Q: What does r2SCAN give for Bi3InS6 (Cmc21)?
A: The band gap E_g neglecting spin-orbit coupling (r2SCAN) is 1.76 eV.

Task: estimate the r2SCAN result for BaLu2O4 (Fd-3m).
Answer: band gap E_g neglecting spin-orbit coupling (r2SCAN) 3.37 eV

Task: estimate the r2SCAN result for C6H5IN2O2 (P-1).
Answer: band gap E_g neglecting spin-orbit coupling (r2SCAN) 1.55 eV

Task: estimate the r2SCAN result for AgAsF6 (R-3).
Answer: band gap E_g neglecting spin-orbit coupling (r2SCAN) 2.90 eV

Q: What does r2SCAN give for NaMg4V3O12 (I-42d)?
A: The band gap E_g neglecting spin-orbit coupling (r2SCAN) is 3.69 eV.

Q: What does r2SCAN give for CaBi2Ta2O9 (C2/m)?
A: The band gap E_g neglecting spin-orbit coupling (r2SCAN) is 2.73 eV.

Task: estimate the r2SCAN result for Al2CS (I-42d).
Answer: band gap E_g neglecting spin-orbit coupling (r2SCAN) 2.07 eV

Q: What does r2SCAN give for C13H17BrO3 (P21)?
A: The band gap E_g neglecting spin-orbit coupling (r2SCAN) is 3.28 eV.

Q: What does r2SCAN give for Rb3BeH5 (I4/mcm)?
A: The band gap E_g neglecting spin-orbit coupling (r2SCAN) is 3.85 eV.

Q: What does r2SCAN give for Ca2MgH6 (P-3m1)?
A: The band gap E_g neglecting spin-orbit coupling (r2SCAN) is 2.49 eV.

Task: estimate the r2SCAN result for Cs2NaRhBr6 (P-3m1).
Answer: band gap E_g neglecting spin-orbit coupling (r2SCAN) 1.76 eV

Q: What does r2SCAN give for Ca3Lu4O9 (R3)?
A: The band gap E_g neglecting spin-orbit coupling (r2SCAN) is 4.15 eV.

Q: What does r2SCAN give for BiMgO2F (P21/m)?
A: The band gap E_g neglecting spin-orbit coupling (r2SCAN) is 4.19 eV.

Task: estimate the r2SCAN result for K2LiGaSb2 (Ibam).
Answer: band gap E_g neglecting spin-orbit coupling (r2SCAN) 0.65 eV

Task: estimate the r2SCAN result for RbCdInF6 (Imma).
Answer: band gap E_g neglecting spin-orbit coupling (r2SCAN) 4.08 eV

Task: estimate the r2SCAN result for Sr4As3 (Pbam).
Answer: band gap E_g neglecting spin-orbit coupling (r2SCAN) 0.85 eV

Task: estimate the r2SCAN result for YSc2N3 (P-3m1).
Answer: band gap E_g neglecting spin-orbit coupling (r2SCAN) 0.36 eV

Task: estimate the r2SCAN result for Li6UO6 (R-3m).
Answer: band gap E_g neglecting spin-orbit coupling (r2SCAN) 2.39 eV

Q: What does r2SCAN give for CsKTlSb (Amm2)?
A: The band gap E_g neglecting spin-orbit coupling (r2SCAN) is 0.45 eV.

Task: estimate the r2SCAN result for Ba2Ta2S7 (C2/m).
Answer: band gap E_g neglecting spin-orbit coupling (r2SCAN) 2.18 eV

Q: What does r2SCAN give for C16H8S3 (Pmn21)?
A: The band gap E_g neglecting spin-orbit coupling (r2SCAN) is 2.30 eV.

Q: What does r2SCAN give for Na2AgICl6 (P1)?
A: The band gap E_g neglecting spin-orbit coupling (r2SCAN) is 1.12 eV.

Task: estimate the r2SCAN result for CsKLiCl3 (Cmcm).
Answer: band gap E_g neglecting spin-orbit coupling (r2SCAN) 5.89 eV

Task: estimate the r2SCAN result for RbBa2BiO5 (Immm).
Answer: band gap E_g neglecting spin-orbit coupling (r2SCAN) 1.97 eV